ordered Mg₀.₇₅Zn₀.₂₅Se₀.₁₂₅S₀.₆₂₅Te₀.₂₅ (Fmm2) | HSE06 | mean S–neighbor distance (4 nearest neighbors): 2.458 angstrom
AgInTeS (I212121) | r²SCAN | mean S–neighbor distance (4 nearest neighbors): 2.551 angstrom
ordered Mg₀.₂₅Cd₀.₇₅S₀.₅Te₀.₅ (Cm) | r²SCAN | mean S–neighbor distance (4 nearest neighbors): 2.543 angstrom
CoSbS (P21/c) | r²SCAN | mean S–neighbor distance (4 nearest neighbors): 2.354 angstrom
Cd2Hg2ZnS5 (Cm) | HSE06 | mean S–neighbor distance (4 nearest neighbors): 2.518 angstrom
Ag₃TeSeS₂F (Cm) | r²SCAN | mean S–neighbor distance (4 nearest neighbors): 2.486 angstrom | mean Se–neighbor distance (4 nearest neighbors): 2.656 angstrom
ordered Ag₂HgSnSe₁.₅S₂.₅ (P1) | r²SCAN | mean S–neighbor distance (4 nearest neighbors): 2.528 angstrom
Zn₂Cd₃MgTe₅S (Cm) | HSE06 | mean S–neighbor distance (4 nearest neighbors): 2.512 angstrom | mean Te–neighbor distance (4 nearest neighbors): 2.773 angstrom
Cu₂Ce₂O₂TeS (Imma) | PBEsol | mean S–neighbor distance (4 nearest neighbors): 2.397 angstrom
TiAgScSeS₃ (C2/m) | r²SCAN | mean S–neighbor distance (4 nearest neighbors): 2.510 angstrom | mean Se–neighbor distance (4 nearest neighbors): 2.624 angstrom
ordered Mg₀.₅Zn₀.₅Te₀.₁₂₅S₀.₁₂₅Se₀.₇₅ (Cm) | PBEsol | mean S–neighbor distance (4 nearest neighbors): 2.411 angstrom | mean Te–neighbor distance (4 nearest neighbors): 2.649 angstrom
AlAuSeS (Cm) | HSE06 | mean S–neighbor distance (4 nearest neighbors): 2.391 angstrom | mean Se–neighbor distance (4 nearest neighbors): 2.507 angstrom
ordered Cu₂MgSi₀.₅Ge₀.₅Se₁.₅S₂.₅ (Cm) | HSE06 | mean S–neighbor distance (4 nearest neighbors): 2.328 angstrom | mean Se–neighbor distance (4 nearest neighbors): 2.443 angstrom
Cu₂ScLuO₂SeS (Imm2) | r²SCAN | mean S–neighbor distance (4 nearest neighbors): 2.404 angstrom